Calculated properties

Formula  Symmetry  System  Functional  Remark  Result
INT1 on the aqueous pathway for HF2⁻ scission of the Si–Si bond of the silicon model cluster Si(SiH3)(OH)2–SiH3  -  4 further explicit waters, etchant at 1 mol/L, associative path; at this point: adduct  ωB97M-V/SMD//B3LYP-D4  -  Wiberg bond order (WBO) of the silicon–silicon bond to the leaving group 0.92; IAO charge on the central Si atom 1.12 e; IAO charge q(Si) of the leaving atom 0.31 e; Wiberg index of the Si–F bond just formed 0.45
substrate-free (100) film of beta-Ga2O3 (C2/m) made up of 6 cationic layers  -  indexed on a 12.2 × 3.0 × 5.8 Å cell, 2×1 cell, bare, doped with 2 N for O and 1 O vacancy per 35 Å² cell, dopants in the outermost cation layer  r2SCAN+rVV10  not checked against measurements  N solution energy E_sol (NH3 as source, H2O as by-product) 2.367 eV per N; vacuum-level step change ΔΔE_vac (doped minus undoped, dopant side minus opposite side) 0.77 eV
β-Si3N4(0001) surface with 6.0 Cl atoms and 6.0 NH groups per nm²  -  etch step (*N)2SiCl2 + HF(g) → (*N)SiCl2F + *NH (HF breaking the Si-N back bond; once the site has reacted with 1 HCl; the site also has a dative bond to *NH2), computational cell spanning 1.50 nm² in the surface plane  HSE06-D3(BJ)//r2SCAN+rVV10  not checked against measurements; other bonds change too  net energy change from non-interacting reactants to product at the preferred site among those tested -1.91 eV
freestanding 1T-HfS2 monolayer with one Ag adatom  -  -  r2SCAN+rVV10  a shallow level, mostly set by the cell's size; depends on the cell's size; such values missed their lab check  (0/+1) level relative to the valence band maximum 1.40 eV; (0/+1) level's depth below the conduction band minimum 0.23 eV; vacuum-referenced (+1/0) charge transition level -5.31 eV
SiH3N(CH3)2(ads) → SiH2N(CH3)2(ads) + H(ads) on acac-precovered (1.9 nm⁻²) Ni/Si-terminated NiSi(111)  -  1.54 nm² cell, acac: acetylacetonate  RPBE//rev-vdW-DF2  the saddle has no imaginary mode on a rigid slab  transition-state energy relative to the gas-phase reactant 0.97 eV
AlNi  Pm-3m  off-center F_Ni paired with off-center O_Ni, CsCl type structure, 108-site supercell, 2.57 Å apart, on lattice sites 2.86 Å apart, sharing no host neighbours, F beside 4 Al, O beside 4 Al and 1 Ni  r2SCAN meta-GGA  -  minimum O-Al distance 1.97 Å; off-center displacement of O 1.16 Å
Hf(NMe2)4 adsorbed on bare diamond(100), with symmetric dimers (2×1)  -  undissociated, 0.99 molecules/nm²  RPBE-D3//r2SCAN+rVV10  the same calculation in r2SCAN+rVV10 missed its lab check; partly dissociated, with a bond stretched by over 18%; at best metastable, as a reacted form is lower in r2SCAN+rVV10  electronic adsorption energy ΔE_ads, exothermic negative -2.59 eV
ordered Hf0.5Zr0.5O2  Pc  La_Hf center, polar orthorhombic phase, Hf and Zr in alternate (001) planes, charge +1, spin 1, about C1 symmetry, nucleus: Zr with 7 O at 2.03 to 2.28 Å, 8.3 Å from the atom with the most spin  HSE06 hybrid DFT  a lower, rearranged state exists; the defect's images may have set the spin's place; the isotropic part lacks core polarization  axial hyperfine parameter b of ⁹¹Zr (defined by A∥ = a + 2b) -2.78 MHz